Simulation summary

When the aqueous cleavage of the Si-C bond of SiF3-CH2Cl (a cluster model of a low-k film, as made or after a plasma) by water (3 further explicit waters, in pure water, associative path) is calculated with PBE0-D3(BJ)/SMD//B3LYP-D4 (remark: this method missed its lab check; in ωB97M-V/SMD it lies below a neighboring minimum, so is no barrier from that side), the Gibbs energy ΔG of transition state 2 (transfer of hydrogen) relative to the infinitely separated reactants at 25 °C is 11.8 kJ/mol.

We ran DFT (r2SCAN) on an O atom (bonded to 4 Zn at 1.93 to 2.01 Å) in a-GaZnO (Ga:Zn = 1:5) (defect-free, quenched sample 3) (remark: such values missed their lab check; a learned potential made the glass) and found that its C_Q (e²qQ/h) of ¹⁷O is 2.65 MHz and its quadrupolar asymmetry parameter ηQ is 0.60.